Simulation summary

Compound  Symmetry  Case  Functional  Remark  Result
PtIr3  C2/m  Pd at the Pt position (PdPt), substitution level 1/9  HSE06  -  density of states within about 0.4 eV of the Fermi level 0.811 states/eV per atom
InAl7P3As5  Cm  neutral As vacancy (site 3 of 5), 48-atom cell  LDA  -  net spin moment of the cell 0.978 μB; largest spin moment on one atom 0.194 μB
SnGe5S3Te3  P1  Li at the Ge position (LiGe) (site 3 of 5), substitution level 1/10  PBEsol  -  lattice constant a 4.041 Å; lattice constant b 6.888 Å; lattice constant c 10.79 Å; mean distance from the doped site to its nearest neighbour 2.581 Å; change in volume per atom -2.831 %
SnCo4Mn4Ti4Ge3  P-43m  -  HSE06  -  density 8.309 g/cm³; mean distance to the nearest neighbour 2.495 Å; lattice constant a 5.814 Å; mean distance from Ge to its 8 nearest neighbours 2.503 Å; mean distance from Sn to its 8 nearest neighbours 2.563 Å
Sc4YO  Cmcm  In at the Y position (InY), substitution level 1/4  r2SCAN  doubtful: the cells may differ in a second way, such as a distortion that only some of them made, so their differences needn't come from the stated change  substitution energy -1.23 eV
Na2CrO4  I-42m  (100) surface, 11.0 Å film  HSE12s  -  ionization energy 8.01 eV
ordered Hf0.5Zr0.5N  P-6m2  -  HISS  -  bulk modulus 286 GPa
AlInO3(1 0 0) surface  Pnma  10.5 Å thick  rSCAN  -  calculated smallest direct gap 2.397 eV
AlHg2KS4  I222  -  PBEsol  -  lowest optical phonon at the zone centre (negative if imaginary) 34.92 cm⁻¹
Zn2Ti3N  P4_132  neutral Zn vacancy (VZn), 24-atom simulation cell, with respect to the elemental phases  PET-OMat-S (machine-learned potential)  -  defect formation energy 2.13 eV
CoFe3Mn(0 1 0) surface  Cmmm  9.9 Å thick  r2SCAN  -  net moment 2.67 μB/atom
Pt3Ru  P4/mmm  -  PBEsol  doubtful  density of states within about 0.2 eV of the Fermi level 1.141 states/eV per atom
TaNaBr6  C2/m  isolated sheet, 1 ML  HISS+SOC  -  ionization energy 8.10 eV
Hg4CdAs2I4  P2_1  neutral As vacancy (VAs) (site 1 of 2), 44-atom simulation cell, with respect to the elemental phases  HSE06  doubtful: it includes the strain energy of another functional's geometry  defect formation energy 2.18 eV
Au2Ag3Zn6  C2/m  -  GAM  doubtful  density of states within about 0.4 eV of the Fermi level 0.297 states/eV per atom
Cd2Re3Mn3Ge4  Cmmm  -  PBEsol  -  Poisson's ratio (Hill average) 0.278; longitudinal speed of sound in a polycrystal 4.920 km/s; transverse speed of sound in a polycrystal 2.731 km/s; elastic Debye temperature 353.4 K